Calculations on GeSi2O6 in C2 (-0.8% biaxial strain in the (001) plane) with rigid-ion Morse (force field) yield a strain energy of 0.422 meV atom⁻¹ and an average of the two in-plane principal stresses (tension taken as positive) of -0.614 GPa.

Calculations on In2GaAs3 in I-4m2 (+3% biaxial strain in the (001) plane, other dimensions held) with GGA-PBEsol yield a strain energy of 17.67 meV atom⁻¹ and an average of the two in-plane principal stresses (tension taken as positive) of 3.397 GPa.

With vdW-DF2, we obtain for InGa3O6 in Cm (-1% uniaxial strain along [100]) a strain energy of 0.429 meV atom⁻¹ and a tension-positive uniaxial stress of -1.091 GPa.

With PET-OMat-S (machine-learned potential), we obtain for Zn2SSe in P3m1, No. 156 ((11-20)-plane biaxial strain: +1%) a strain energy of 1.531 meV atom⁻¹ and an average of the two in-plane principal stresses (tension taken as positive) of 1.135 GPa.

With MEAM (force field), we obtain for TiN ((001) biaxial strain, ε_∥ = +1.5%, ε_⊥ = 0) a strain energy of 9.307 meV atom⁻¹ and an average of the two in-plane principal stresses (tension taken as positive) of 10.04 GPa.

Calculations on In4PAs2Sb in Amm2, No. 38 (+1.6% [010] uniaxial strain, lateral dimensions fixed) with GFN1-xTB (tight binding) yield a strain energy of 0.839 meV atom⁻¹ and a tension-positive uniaxial stress of 0.664 GPa.

Calculations on LiAg7 in Fm-3m, No. 225 (+1.6% [110] uniaxial strain, lateral dimensions fixed) with PET-OMAD-S (machine-learned potential) yield a strain energy of 1.911 meV atom⁻¹ and a tension-positive uniaxial stress of 2.271 GPa.

Calculations on LaMnAu2 in P4/mmm, No. 123 ((001)-plane biaxial strain: -1%) with PET-OMat-S (machine-learned potential) yield a strain energy of 0.956 meV atom⁻¹ and an average of the two in-plane principal stresses (tension taken as positive) of -0.707 GPa.